DFT results

According to LAK on r²SCAN geometries, an O atom (bonded to 1 In, 1 Ga and 1 Zn; 3.91 Å from the defect) at interstitial H (charge -1; as H on metal; nearest metals In at 1.8 Å, Zn at 1.8 Å, In at 2.8 Å, Zn at 2.8 Å and Zn at 3.0 Å) in amorphous mixed oxide of indium, gallium and zinc in the atomic proportions 3:1:2 (remark: such values missed their lab check; a learned potential made the glass; usually not the lowest form at this charge; includes a lasting rearrangement of the glass) has a nuclear quadrupole coupling constant C_Q of ¹⁷O of 4.03 MHz.
According to transition-state theory on CCSD(T)//PBE0-D3(BJ) with Lindemann falloff, the gas-phase reaction Al(CH3CH(CH2)CH3)2(CH2CHCH2) → AlH(CH3CH(CH2)CH3)(CH2CHCH2) + CH3C(CH2)CH3 (remark: the same calculation in ωB97M-V missed its lab check on main-group rates; a bond opens before this saddle, over an unknown barrier) has a log10(k$_{max}$ / s⁻¹) at 300 °C in 100 Pa N$_2$, with k$_{max}$ an upper bound on the rate constant of 2.9.
At the r2SCAN level, the rock-salt phase of Al$_{0.75}$Sc$_{0.25}$N containing 6.25 at.% Zn (cation basis) with a compensating N-site vacancy fraction of 2.08% (stress-free, one quasi-random Al33Sc12Zn3N47 cell) (remark: the same calculation in r2SCAN+rVV10 missed its lab check) shows an E − E$_{wz}$ of 194.1 meV per formula unit.
According to r²SCAN+rVV10, an S atom (bonded to 2 C) of gaseous dimethyl sulfide (Me2S) (isolated molecule) has a bond length d(S-C) of 1.80 Å.
According to r²SCAN with semicore states, an O atom (bonded to 3 In at 2.04 to 2.08 Å) in amorphous In$_2$O$_3$ (a-In$_2$O$_3$) (defect-free, quenched sample 3) (remark: such values missed their lab check; a learned potential made the glass) has a nuclear quadrupole coupling constant C_Q of ¹⁷O of 5.64 MHz.
At the DD-PBE0 level, one N atom replacing one O atom in a-InGaZnO$_4$ at a reduced density of 5.53 g/cm³ (at an O site originally bonded to In at 2.13 Å, In at 2.16 Å, In at 2.22 Å, In at 2.34 Å, Fermi level at the conduction band minimum, against ½N2 and ½O2) (remark: a learned potential made the glass; not checked against measurements, and a related check on crystals missed; one site in one model) shows a charged-state formation energy (q = +1) of 6.19 eV and a charged-state formation energy (q = -1) of 3.34 eV.
According to r²SCAN with HSE06 band edges + a hydrogenic model with r²SCAN's band mass, an interstitial Cl atom in Si (silicon) (in the growth that favours it most, with chemical potentials relative to the elements of -1.8 eV for Cl) (remark: a lower state may be missing; not checked against measurements) has a ΔE$_f$(q = 0) with the Fermi energy at the VBM of 4.43 eV.
At the rev-vdW-DF2 level, MoF$_5$* dissociation to MoF$_4$* + F* on B/Mo(110) with 23.2 B atoms/nm² (1.12 nm² cell) (remark: the saddle has no imaginary mode on a rigid slab) shows a Mo-F bond length in the transition state (breaking bond) of 3.05 Å, a Bader charge on the adsorbate in the transition state (net) of -1.02 e and a zero-point energy correction to the forward activation energy of -0.02 eV.
At the LDA level, the antipolar o-phase of ZrO$_2$ with space group P 2_1/b 2_1/c 2_1/a (Pbca) (clamped to the polar phase's (111) plane at +2% biaxial strain, in its own lowest orientation) (remark: not checked against measurements) shows an energy relative to the polar orthorhombic Pca2_1 film of -4.2 meV per formula unit.
At the binary-encounter-Bethe (BEB) theory on Hartree-Fock orbitals with an ωB97M-V threshold level, gaseous Mo(EtCp)2H (name: bis(ethylcyclopentadienyl)hydridomolybdenum) (remark: not checked against measurements; Hartree-Fock's electronic state may differ from DFT's) shows a 8 eV total electron ionisation (EI) cross-section of 0.403 Å², a 10 eV total electron ionisation (EI) cross-section of 1.44 Å², a 12 eV total electron ionisation (EI) cross-section of 3.48 Å², a 15 eV total electron ionisation (EI) cross-section of 7.10 Å², a 20 eV total electron ionisation (EI) cross-section of 15.0 Å² and a 30 eV total electron ionisation (EI) cross-section of 26.6 Å².
According to LAK, CuAl2-type dichromium boride (r2SCAN structure) (remark: the lattice has imaginary phonons at 295 K in one or more functionals) has a ballistic-limit conductance per cross-sectional area, current crossing the (001) plane of 1.10 ×10¹⁵ S/m², a ballistic-limit conductance per cross-sectional area, current crossing the (100) plane of 0.597 ×10¹⁵ S/m², a ballistic-limit conductance per cross-sectional area, current crossing the (110) plane of 0.605 ×10¹⁵ S/m², a ballistic-limit conductance per cross-sectional area, current crossing the (101) plane of 0.915 ×10¹⁵ S/m² and a ballistic-limit conductance per cross-sectional area, current crossing the (111) plane of 0.824 ×10¹⁵ S/m².
At the HSE06 level, a stack of SiO2 on the polar faces of 4H-SiC (model 2) (interface 2, the C face, (000-1), of 4H-SiC against SiO2) (remark: one small model of the interface; this method missed its lab check) shows a valence band offset (VBM of 4H-SiC less that of amorphous SiO2) of 2.72 eV and a conduction band offset (CBM of amorphous SiO2 less that of 4H-SiC) of 1.62 eV.
At the RPBE//rev-vdW-DF2 level, decomposition of adsorbed AlH(CH$_3$)$_2$ to adsorbed AlH(CH$_3$) and adsorbed CH$_3$ on Al/Sc-terminated Al$_3$Sc(111) shows a transition-state energy relative to the adsorbed reactant of 0.44 eV and a transition-state energy referenced to the vapour-phase reactant of -0.45 eV.
According to rev-vdW-DF2//r²SCAN+rVV10, the reaction Al(py)* + pyridine(g) → Al(py)2* (py = pyridine) at a top Al atom (originally bonded to 4 F and 2 O) on non-crystalline AlOF (in a rebuilt form of the surface, 1.39 nm² cell) (remark: not checked against measurements; a state may be metastable; crowded by its periodic images; one site of one small amorphous model) has a reaction energy of ligand uptake of 0.56 eV.
At the PBE0-D3(BJ)//ωB97X-D3(BJ) level, the gas-phase dissociative ionization e⁻ + TiCl4(PMe3) → TiCl4⁺ + PMe3 + 2 e⁻ (remark: not checked against measurements) shows an E$_{th}$ (thermochemical, 0 K) of 12.10 eV.
According to PBE0-D3(BJ)//ωB97X-D3(BJ), the homogeneous gas reaction in which TaI$_5$ and SiH$_2$Cl$_2$ swap ligands to yield TaHI$_4$ and SiHCl$_2$I (remark: not checked against measurements) has an activation enthalpy at 298 K relative to the separated reactants on the singlet surface of 48.9 kJ mol⁻¹.
At the r2SCAN level, an O atom (bonded to 1 In and 3 Zn; 2.94 Å from the defect) at an O vacancy (charge 0; the missing O was bonded to 1 In and 3 Zn; nearest metals Zn at 1.8 Å, Zn at 1.8 Å, Zn at 1.8 Å, In at 2.2 Å and Zn at 3.1 Å) in a-In-Zn-O (cation ratio In:Zn = 1:3) (remark: not checked against measurements; a learned potential made the glass; includes a lasting rearrangement of the glass; with the core hole its sign may differ) shows an initial-state O 1s core-level binding energy shift relative to the O average in the defect-free film of 0.19 eV and an initial-state O 1s core-level shift (CLS) from the same atom's binding energy in the pristine structure of -0.03 eV.
According to r²SCAN+rVV10, SiMe3(NHSiMe3) adsorbed on bare Co(0001) (coverage 0.68 per nm², reacted: split into Si2C5H16N (on Co) and CH3 (on Co), 1 Si-C bond opened) (remark: this method missed its lab check; other products may be lower) has an energy of reactive adsorption from the gas phase, negative for exothermic adsorption of -1.79 eV.
According to LC-ωPBE-D3(BJ)/SMD//B3LYP-D4, the conversion of H$_3$PO$_4$ and SiF$_2$(OH)(OSiH$_3$) to SiF$_2$(OH)(OP(O)(OH)$_2$) and SiH$_3$(OH) in aqueous medium (undissociated molecules at 1 mol/L in pure water, no explicit solvent) (remark: checked against only a few measurements) has a ΔG at 25 °C of 23.1 kJ mol⁻¹.
At the transition-state theory on HSE06-D3(BJ)//r²SCAN+rVV10 level, the reaction O-[C3H9Si]* + MoCl5 → O-MoCl4* + [C3H9Si]Cl at a full inhibitor layer of (dimethylamino)trimethylsilane (bound by SiMe3(NMe2) + H* → SiC3H9* + C2H7N; 0.7 per nm²) on methyl-functionalized amorphous SiO$_2$ (model of SiOCH) with 2.8 Si-CH$_3$/nm² and 1.4 OH/nm² (1.45 nm² cell, gas at 10 Pa) (remark: not checked against measurements; one patch of a glass that a learned potential made; the slab may have a lower form; with estimated vibrations) shows a log10(net TOF / s⁻¹) at 250 °C, without competing reactions of -14.2, a log10(net TOF / s⁻¹) at 400 °C, without competing reactions of -11.2 and a log10(net TOF / s⁻¹) at 550 °C, without competing reactions of -9.3.
According to scalar-relativistic MP2, an isolated neutral B–Ta atom pair (lowest electronic state found, head-on collision, by centre-of-mass energy) (remark: not checked against measurements; lacks spin-orbit coupling, which matters here; less sure, as one determinant describes the pair poorly) has a distance of closest approach at 1 eV of 1.459 Å, a distance of closest approach at 3 eV of 1.383 Å and a distance of closest approach at 10 eV of 1.242 Å.
According to r²SCAN+rVV10, zinc blende Ga0.75Sc0.25N with Al on 50% of the cation sites (stress-free, one quasi-random Al24Sc12Ga12N48 cell) has an Al effective coordination number of 4.0, a d$_{mean}$(Al), bond length of 1.905 Å, a Sc effective coordination number of 4.0, a d$_{mean}$(Sc), bond length of 2.067 Å, a Ga effective coordination number of 4.0 and a d$_{mean}$(Ga), bond length of 1.961 Å.
According to HSE06, C interstitial impurity inside a free-standing trigonal-prismatic (2H) WSe$_2$ monolayer (remark: the same atoms are lower as another defect; not checked against measurements) has a formation energy when neutral (from graphite) of 3.82 eV.
According to transition-state theory with Eckart tunneling on ωB97M-V//ωB97X-D3(BJ), the gas-phase reaction HfCpCl3 + SiH(OSiH3)3 → Hf(Si(OSiH3)3)CpCl2 + HCl (second reactant: a molecular model of a hydride; surface modeled: silica) (remark: not checked against measurements; another of the model's groups binds in the highest saddle, which may lie too low) has a log10(k$_∞$/cm³ molecule⁻¹ s⁻¹) at 100 °C of -46.2, a log10(k$_∞$/cm³ molecule⁻¹ s⁻¹) at 200 °C of -40.0, a log10(k$_∞$/cm³ molecule⁻¹ s⁻¹) at 300 °C of -35.9 and a log10(k$_∞$/cm³ molecule⁻¹ s⁻¹) at 400 °C of -33.0.